Computed values

vdW-DF3-opt1 gives AlIn7 in P-6m2 (remark: doubtful: it includes the strain energy of another functional's geometry) a mixing energy relative to Al and In in the P63/mmc structure of 57.21 meV per atom.

HSE predicts that ordered Al0.625In0.375 in Amm2, orthorhombic (remark: doubtful: it includes the strain energy of another functional's geometry) has a mixing energy relative to Al and In in the P63/mmc structure of 155.5 meV per atom.

vdW-DF3-opt1 gives AlIn in Pmma (remark: doubtful: it includes the strain energy of another functional's geometry) a mixing energy relative to Al and In in the P63/mmc structure of 154.2 meV per atom.